Relaxed structures from a DFT study of TiBr4 adsorbed on TiN(111), with a full layer of NH in the places of the next N

They can include metastable forms and reference structures, such as a clean host or a free molecule. Learned potentials proposed many of the starting structures, and made any amorphous part.

A slab (Br4H12N48O12Ti49), relaxed in r2SCAN+rVV10 with the first 48 atoms held:
125
Lattice="10.3475 0 0 -5.1737 8.9612 0 0 0 31" pbc="T T F"
O 1.725 0 5
O 6.898 0 5
O -0.862 1.494 5
O 4.311 1.494 5
O 1.725 2.987 5
O 6.898 2.987 5
O -0.862 4.481 5
O 4.311 4.481 5
O -3.449 5.974 5
O 1.725 5.974 5
O -0.862 7.468 5
O 4.311 7.468 5
Ti 3.449 0 5.95
Ti 8.623 0 5.95
Ti 0.862 1.494 5.95
Ti 6.036 1.494 5.95
Ti -1.725 2.987 5.95
Ti 3.449 2.987 5.95
Ti 0.862 4.481 5.95
Ti 6.036 4.481 5.95
Ti -1.725 5.974 5.95
Ti 3.449 5.974 5.95
Ti -4.311 7.468 5.95
Ti 0.862 7.468 5.95
N 0 0 7.17
N 5.174 0 7.17
N 2.587 1.494 7.17
N 7.761 1.494 7.17
N 0 2.987 7.17
N 5.174 2.987 7.17
N -2.587 4.481 7.17
N 2.587 4.481 7.17
N 0 5.974 7.17
N 5.174 5.974 7.17
N -2.587 7.468 7.17
N 2.587 7.468 7.17
Ti 1.725 0 8.389
Ti 6.898 0 8.389
Ti -0.862 1.494 8.389
Ti 4.311 1.494 8.389
Ti 1.725 2.987 8.389
Ti 6.898 2.987 8.389
Ti -0.862 4.481 8.389
Ti 4.311 4.481 8.389
Ti -3.449 5.974 8.389
Ti 1.725 5.974 8.389
Ti -0.862 7.468 8.389
Ti 4.311 7.468 8.389
N 3.45 0 9.61
N 8.622 0 9.609
N 0.863 1.494 9.609
N 6.036 1.494 9.611
N -1.725 2.988 9.61
N 3.45 2.988 9.611
N 0.863 4.481 9.611
N 6.036 4.481 9.611
N -1.724 5.974 9.611
N 3.449 5.974 9.61
N -4.311 7.468 9.609
N 0.862 7.468 9.611
Ti 0.001 0.001 10.826
Ti 5.173 0.001 10.834
Ti 2.587 1.495 10.831
Ti 7.761 1.494 10.831
Ti 0.001 2.989 10.83
Ti 5.174 2.988 10.834
Ti -2.585 4.48 10.834
Ti 2.588 4.484 10.834
Ti 0 5.976 10.834
Ti 5.175 5.975 10.831
Ti -2.586 7.468 10.831
Ti 2.587 7.469 10.831
N 1.726 0.001 12.046
N 6.897 0.001 12.049
N -0.863 1.495 12.045
N 1.725 2.989 12.049
N -3.449 5.974 12.049
N 4.311 7.467 12.045
N 4.312 1.494 12.052
N 6.898 2.988 12.052
N -0.862 4.481 12.052
N 4.311 4.481 12.052
N 1.725 5.974 12.052
N -0.862 7.468 12.052
Ti 3.454 0.005 13.294
Ti 8.627 0.005 13.28
Ti 0.863 1.496 13.281
Ti 6.044 1.499 13.294
Ti -1.723 2.993 13.293
Ti 3.45 2.986 13.294
Ti 0.861 4.481 13.293
Ti 6.035 4.49 13.294
Ti -1.724 5.984 13.294
Ti 3.45 5.977 13.294
Ti -4.31 7.474 13.28
Ti 0.87 7.471 13.294
N 0.001 0.001 14.342
N 2.587 1.492 14.348
N 7.764 1.496 14.347
N -0.002 2.986 14.347
N 5.172 5.977 14.348
N -2.587 7.471 14.348
N 2.59 7.468 14.348
N 5.179 0.001 14.355
N 5.174 2.988 14.354
N -2.589 4.486 14.355
N 2.585 4.478 14.355
N 0.001 5.975 14.354
H 7.794 1.444 15.363
H 2.527 1.478 15.363
H 0.014 2.927 15.362
H 5.17 2.979 15.369
H 2.579 4.469 15.37
H 7.755 4.476 15.37
H -0.003 5.966 15.369
H 5.186 6.02 15.364
H -2.647 7.473 15.363
H 2.619 7.504 15.364
H 0.001 8.955 15.37
H 5.168 8.952 15.358
Br 8.106 0.015 17.673
Br 1.103 1.946 17.671
Br 6.274 7.05 17.669
Ti 10.334 0.018 18.511
Br 10.331 0.019 20.845

A slab (Br4H12N48O12Ti49), relaxed in r2SCAN+rVV10 with the first 48 atoms held:
125
Lattice="10.3475 0 0 -5.1737 8.9612 0 0 0 31" pbc="T T F"
O 1.725 0 5
O 6.898 0 5
O -0.862 1.494 5
O 4.311 1.494 5
O 1.725 2.987 5
O 6.898 2.987 5
O -0.862 4.481 5
O 4.311 4.481 5
O -3.449 5.974 5
O 1.725 5.974 5
O -0.862 7.468 5
O 4.311 7.468 5
Ti 3.449 0 5.95
Ti 8.623 0 5.95
Ti 0.862 1.494 5.95
Ti 6.036 1.494 5.95
Ti -1.725 2.987 5.95
Ti 3.449 2.987 5.95
Ti 0.862 4.481 5.95
Ti 6.036 4.481 5.95
Ti -1.725 5.974 5.95
Ti 3.449 5.974 5.95
Ti -4.311 7.468 5.95
Ti 0.862 7.468 5.95
N 0 0 7.17
N 5.174 0 7.17
N 2.587 1.494 7.17
N 7.761 1.494 7.17
N 0 2.987 7.17
N 5.174 2.987 7.17
N -2.587 4.481 7.17
N 2.587 4.481 7.17
N 0 5.974 7.17
N 5.174 5.974 7.17
N -2.587 7.468 7.17
N 2.587 7.468 7.17
Ti 1.725 0 8.389
Ti 6.898 0 8.389
Ti -0.862 1.494 8.389
Ti 4.311 1.494 8.389
Ti 1.725 2.987 8.389
Ti 6.898 2.987 8.389
Ti -0.862 4.481 8.389
Ti 4.311 4.481 8.389
Ti -3.449 5.974 8.389
Ti 1.725 5.974 8.389
Ti -0.862 7.468 8.389
Ti 4.311 7.468 8.389
N 3.449 0 9.61
N 8.623 0 9.611
N 0.862 1.494 9.61
N 6.036 1.494 9.61
N -1.724 2.988 9.611
N 3.449 2.988 9.61
N 0.862 4.481 9.61
N 6.036 4.482 9.61
N -1.724 5.975 9.611
N 3.45 5.975 9.611
N -4.312 7.468 9.611
N 0.863 7.468 9.61
Ti -0.001 0.002 10.833
Ti 5.174 0.001 10.83
Ti 2.587 1.495 10.829
Ti 7.761 1.495 10.833
Ti -0.001 2.988 10.833
Ti 5.175 2.989 10.83
Ti -2.586 4.483 10.833
Ti 2.587 4.482 10.832
Ti 0.002 5.975 10.833
Ti 5.176 5.977 10.833
Ti -2.587 7.469 10.832
Ti 2.588 7.468 10.834
N 1.724 0 12.049
N 6.899 0 12.049
N 4.312 1.495 12.046
N 1.724 2.988 12.049
N 6.899 2.988 12.049
N 4.312 4.482 12.049
N -0.862 7.468 12.049
N -0.863 1.494 12.052
N -0.862 4.481 12.052
N -3.449 5.975 12.052
N 1.725 5.975 12.052
N 4.312 7.469 12.053
Ti 3.452 0.005 13.286
Ti 8.626 0.007 13.295
Ti 0.868 1.498 13.288
Ti 6.037 1.498 13.285
Ti -1.721 2.99 13.293
Ti 3.451 2.991 13.286
Ti 0.865 4.487 13.292
Ti 6.036 4.482 13.291
Ti -1.724 5.979 13.291
Ti 3.449 5.979 13.293
Ti -4.308 7.47 13.294
Ti 0.863 7.476 13.29
N 5.171 0.001 14.345
N 2.589 1.497 14.346
N 7.761 1.495 14.348
N 5.174 2.986 14.348
N 2.586 4.483 14.345
N -2.587 7.468 14.346
N 0.004 0.002 14.355
N 0.003 2.989 14.354
N -2.587 4.48 14.354
N -0.001 5.977 14.353
N 5.172 5.973 14.355
N 2.585 7.471 14.355
H 0.015 0 15.371
H 5.18 0.012 15.362
H 2.586 1.467 15.363
H 7.703 1.488 15.363
H 0.01 2.971 15.369
H 5.148 2.975 15.365
H 2.607 4.427 15.36
H 7.745 4.468 15.369
H 5.165 5.949 15.37
H -0.005 5.98 15.369
H -2.566 7.504 15.362
H 2.569 7.469 15.37
Br 6.369 0.975 17.674
Br 3.561 3.624 17.696
Br -2.515 8.835 17.69
Ti 4.202 1.485 18.515
Br 4.216 1.477 20.849

A slab (Br4H12N48O12Ti49, net moment 0.7 μB), relaxed in r2SCAN+rVV10 with the first 48 atoms held:
125
Lattice="10.3475 0 0 -5.1737 8.9612 0 0 0 31" pbc="T T F"
O 1.725 0 5
O 6.898 0 5
O -0.862 1.494 5
O 4.311 1.494 5
O 1.725 2.987 5
O 6.898 2.987 5
O -0.862 4.481 5
O 4.311 4.481 5
O -3.449 5.974 5
O 1.725 5.974 5
O -0.862 7.468 5
O 4.311 7.468 5
Ti 3.449 0 5.95
Ti 8.623 0 5.95
Ti 0.862 1.494 5.95
Ti 6.036 1.494 5.95
Ti -1.725 2.987 5.95
Ti 3.449 2.987 5.95
Ti 0.862 4.481 5.95
Ti 6.036 4.481 5.95
Ti -1.725 5.974 5.95
Ti 3.449 5.974 5.95
Ti -4.311 7.468 5.95
Ti 0.862 7.468 5.95
N 0 0 7.17
N 5.174 0 7.17
N 2.587 1.494 7.17
N 7.761 1.494 7.17
N 0 2.987 7.17
N 5.174 2.987 7.17
N -2.587 4.481 7.17
N 2.587 4.481 7.17
N 0 5.974 7.17
N 5.174 5.974 7.17
N -2.587 7.468 7.17
N 2.587 7.468 7.17
Ti 1.725 0 8.389
Ti 6.898 0 8.389
Ti -0.862 1.494 8.389
Ti 4.311 1.494 8.389
Ti 1.725 2.987 8.389
Ti 6.898 2.987 8.389
Ti -0.862 4.481 8.389
Ti 4.311 4.481 8.389
Ti -3.449 5.974 8.389
Ti 1.725 5.974 8.389
Ti -0.862 7.468 8.389
Ti 4.311 7.468 8.389
N 3.45 0.001 9.61
N 8.622 0.001 9.608
N 0.863 1.495 9.608
N 6.035 1.494 9.611
N -1.725 2.988 9.61
N 3.45 2.988 9.611
N 0.863 4.482 9.611
N 6.036 4.48 9.611
N -1.724 5.974 9.611
N 3.449 5.974 9.61
N -4.311 7.467 9.608
N 0.862 7.468 9.611
Ti 0.001 0.002 10.822
Ti 5.172 0.002 10.834
Ti 2.588 1.496 10.829
Ti 7.761 1.495 10.829
Ti 0.001 2.989 10.829
Ti 5.174 2.988 10.834
Ti -2.585 4.48 10.834
Ti 2.589 4.484 10.833
Ti 0 5.976 10.834
Ti 5.175 5.975 10.829
Ti -2.586 7.468 10.83
Ti 2.587 7.469 10.829
N 1.726 0.001 12.044
N 6.897 0.001 12.048
N -0.863 1.496 12.043
N 1.726 2.989 12.048
N -3.448 5.974 12.048
N 4.311 7.467 12.043
N 4.312 1.494 12.053
N 6.899 2.988 12.052
N -0.862 4.481 12.053
N 4.311 4.481 12.053
N 1.725 5.974 12.053
N -0.862 7.469 12.053
Ti 3.455 0.005 13.298
Ti 8.628 0.005 13.28
Ti 0.863 1.495 13.28
Ti 6.046 1.5 13.296
Ti -1.723 2.994 13.298
Ti 3.45 2.986 13.296
Ti 0.86 4.48 13.296
Ti 6.035 4.491 13.296
Ti -1.724 5.985 13.296
Ti 3.45 5.977 13.298
Ti -4.31 7.475 13.279
Ti 0.872 7.471 13.296
N 0 0.001 14.337
N 2.586 1.491 14.346
N 7.764 1.496 14.345
N -0.002 2.986 14.345
N 5.172 5.978 14.345
N -2.587 7.472 14.346
N 2.591 7.468 14.345
N 5.181 0.001 14.354
N 5.174 2.988 14.353
N -2.589 4.487 14.354
N 2.584 4.477 14.354
N 0.001 5.975 14.353
H 7.799 1.43 15.361
H 2.51 1.48 15.361
H 0.026 2.909 15.36
H 5.171 2.979 15.368
H 2.578 4.468 15.37
H 7.753 4.479 15.37
H -0.002 5.968 15.368
H 5.198 6.039 15.362
H -2.664 7.472 15.361
H 2.625 7.521 15.362
H 0.01 8.955 15.37
H 5.169 8.951 15.354
Br 8.042 0.01 17.585
Br 1.083 1.943 17.616
Br 6.255 7.044 17.615
Ti 10.282 0.013 18.488
Br 10.117 0.011 20.826

A slab (Br4H12N48O12Ti49, net moment 0.6 μB), relaxed in rev-vdW-DF2 with the first 48 atoms held:
125
Lattice="10.362 0 0 -5.181 8.9737 0 0 0 31.0434" pbc="T T F"
O 1.727 0 5.007
O 6.908 0 5.007
O -0.863 1.496 5.007
O 4.317 1.496 5.007
O 1.727 2.991 5.007
O 6.908 2.991 5.007
O -0.863 4.487 5.007
O 4.317 4.487 5.007
O -3.454 5.982 5.007
O 1.727 5.982 5.007
O -0.863 7.479 5.007
O 4.317 7.479 5.007
Ti 3.454 0 5.958
Ti 8.635 0 5.958
Ti 0.863 1.496 5.958
Ti 6.045 1.496 5.958
Ti -1.727 2.991 5.958
Ti 3.454 2.991 5.958
Ti 0.863 4.487 5.958
Ti 6.045 4.487 5.958
Ti -1.727 5.982 5.958
Ti 3.454 5.982 5.958
Ti -4.317 7.479 5.958
Ti 0.863 7.479 5.958
N 0 0 7.18
N 5.181 0 7.18
N 2.591 1.496 7.18
N 7.772 1.496 7.18
N 0 2.991 7.18
N 5.181 2.991 7.18
N -2.591 4.487 7.18
N 2.591 4.487 7.18
N 0 5.982 7.18
N 5.181 5.982 7.18
N -2.591 7.479 7.18
N 2.591 7.479 7.18
Ti 1.727 0 8.401
Ti 6.908 0 8.401
Ti -0.863 1.496 8.401
Ti 4.317 1.496 8.401
Ti 1.727 2.991 8.401
Ti 6.908 2.991 8.401
Ti -0.863 4.487 8.401
Ti 4.317 4.487 8.401
Ti -3.454 5.982 8.401
Ti 1.727 5.982 8.401
Ti -0.863 7.479 8.401
Ti 4.317 7.479 8.401
N 3.455 0.001 9.623
N 8.634 0.001 9.622
N 0.864 1.497 9.622
N 6.044 1.496 9.624
N -1.727 2.992 9.623
N 3.455 2.993 9.624
N 0.864 4.488 9.624
N 6.045 4.487 9.624
N -1.726 5.982 9.624
N 3.454 5.983 9.623
N -4.317 7.478 9.622
N 0.863 7.479 9.624
Ti 0.001 0.002 10.841
Ti 2.591 1.498 10.846
Ti 7.772 1.497 10.846
Ti 0.001 2.993 10.846
Ti 5.182 2.993 10.85
Ti 2.592 4.49 10.85
Ti 5.182 5.984 10.846
Ti -2.589 7.479 10.847
Ti 2.59 7.48 10.846
Ti 5.18 0.002 10.85
Ti -2.589 4.487 10.85
Ti 0.001 5.984 10.85
N 1.729 0.001 12.061
N 6.907 0.001 12.065
N -0.864 1.498 12.061
N 4.318 1.496 12.069
N 1.728 2.993 12.065
N 6.908 2.993 12.069
N -0.864 4.488 12.069
N 4.317 4.488 12.069
N -3.453 5.982 12.065
N 1.727 5.983 12.069
N -0.863 7.479 12.069
N 4.317 7.478 12.061
Ti 3.457 0.004 13.309
Ti 8.64 0.004 13.293
Ti 0.864 1.496 13.294
Ti 6.052 1.5 13.309
Ti -1.726 2.997 13.31
Ti 3.454 2.989 13.309
Ti 0.862 4.486 13.309
Ti 6.043 4.495 13.309
Ti -1.727 5.992 13.309
Ti 3.455 5.985 13.31
Ti -4.317 7.484 13.293
Ti 0.871 7.481 13.309
N 0 0.001 14.366
N 5.186 0.001 14.381
N 2.59 1.494 14.373
N 7.775 1.498 14.373
N -0.002 2.99 14.373
N 5.181 2.992 14.38
N -2.592 4.492 14.381
N 2.588 4.484 14.381
N 0 5.984 14.38
N 5.179 5.986 14.374
N -2.591 7.482 14.373
N 2.594 7.479 14.374
H 7.806 1.444 15.398
H 2.528 1.483 15.398
H 0.02 2.931 15.398
H 5.177 2.986 15.405
H 2.585 4.479 15.406
H 7.767 4.483 15.406
H -0.004 5.977 15.405
H 5.199 6.032 15.399
H -2.653 7.482 15.398
H 2.624 7.519 15.399
H -0.002 8.969 15.406
H 5.176 8.966 15.392
Br 8.131 0.003 17.712
Br 1.132 1.946 17.715
Br -4.05 7.035 17.714
Ti 0.011 0.004 18.557
Br 0.008 0.003 20.901

A slab (Br4H12N48O12Ti49, net moment 0.6 μB), relaxed in vdW-DF2 with the first 48 atoms held:
125
Lattice="10.6041 0 0 -5.3021 9.1834 0 0 0 31.7688" pbc="T T F"
O 1.768 0 5.124
O 7.069 0 5.124
O -0.883 1.531 5.124
O 4.418 1.531 5.124
O 1.768 3.061 5.124
O 7.069 3.061 5.124
O -0.883 4.592 5.124
O 4.418 4.592 5.124
O -3.535 6.122 5.124
O 1.768 6.122 5.124
O -0.883 7.653 5.124
O 4.418 7.653 5.124
Ti 3.534 0 6.098
Ti 8.837 0 6.098
Ti 0.883 1.531 6.098
Ti 6.186 1.531 6.098
Ti -1.768 3.061 6.098
Ti 3.534 3.061 6.098
Ti 0.883 4.592 6.098
Ti 6.186 4.592 6.098
Ti -1.768 6.122 6.098
Ti 3.534 6.122 6.098
Ti -4.418 7.653 6.098
Ti 0.883 7.653 6.098
N 0 0 7.348
N 5.302 0 7.348
N 2.651 1.531 7.348
N 7.953 1.531 7.348
N 0 3.061 7.348
N 5.302 3.061 7.348
N -2.651 4.592 7.348
N 2.651 4.592 7.348
N 0 6.122 7.348
N 5.302 6.122 7.348
N -2.651 7.653 7.348
N 2.651 7.653 7.348
Ti 1.768 0 8.597
Ti 7.069 0 8.597
Ti -0.883 1.531 8.597
Ti 4.418 1.531 8.597
Ti 1.768 3.061 8.597
Ti 7.069 3.061 8.597
Ti -0.883 4.592 8.597
Ti 4.418 4.592 8.597
Ti -3.535 6.122 8.597
Ti 1.768 6.122 8.597
Ti -0.883 7.653 8.597
Ti 4.418 7.653 8.597
N 3.536 0.001 9.847
N 8.836 0.001 9.846
N 0.884 1.532 9.845
N 6.185 1.531 9.848
N -1.767 3.062 9.847
N 3.535 3.062 9.848
N 0.884 4.593 9.848
N 6.186 4.592 9.848
N -1.767 6.122 9.848
N 3.535 6.122 9.847
N -4.418 7.653 9.846
N 0.883 7.654 9.848
Ti 0.001 0.002 11.091
Ti 5.301 0.002 11.103
Ti 2.652 1.533 11.098
Ti 7.953 1.532 11.098
Ti 0.001 3.064 11.098
Ti 5.303 3.063 11.102
Ti -2.649 4.592 11.103
Ti 2.653 4.595 11.103
Ti 0.001 6.124 11.102
Ti 5.303 6.123 11.098
Ti -2.65 7.654 11.099
Ti 2.651 7.654 11.098
N 1.769 0.001 12.339
N 7.068 0.001 12.343
N -0.884 1.533 12.339
N 4.419 1.531 12.347
N 1.768 3.063 12.343
N 7.069 3.062 12.347
N -0.884 4.593 12.347
N 4.418 4.593 12.347
N -3.534 6.122 12.343
N 1.768 6.123 12.347
N -0.883 7.654 12.347
N 4.418 7.652 12.339
Ti 3.539 0.004 13.627
Ti 8.841 0.004 13.608
Ti 0.884 1.532 13.608
Ti 6.194 1.536 13.625
Ti -1.766 3.067 13.627
Ti 3.535 3.06 13.625
Ti 0.882 4.592 13.624
Ti 6.184 4.601 13.625
Ti -1.767 6.132 13.625
Ti 3.535 6.125 13.628
Ti -4.418 7.659 13.607
Ti 0.891 7.656 13.625
N 0 0.001 14.675
N 5.307 0.001 14.694
N 2.65 1.529 14.686
N 7.956 1.532 14.685
N -0.002 3.06 14.685
N 5.302 3.062 14.693
N -2.653 4.596 14.694
N 2.649 4.589 14.694
N 0 6.123 14.693
N 5.3 6.126 14.686
N -2.652 7.657 14.686
N 2.654 7.654 14.686
H 2.599 1.524 15.706
H 7.98 1.488 15.706
H 0.019 3.014 15.706
H 5.3 3.058 15.713
H 2.646 4.583 15.715
H 7.949 4.593 15.715
H -0.002 6.119 15.713
H 5.32 6.165 15.707
H -2.703 7.656 15.706
H 2.677 7.691 15.707
H 0.004 9.181 15.715
H 5.3 9.177 15.695
Br 8.306 0.026 18.11
Br 1.139 2.01 18.111
Br -4.166 7.231 18.113
Ti -0.01 0.03 18.971
Br -0.018 0.034 21.358
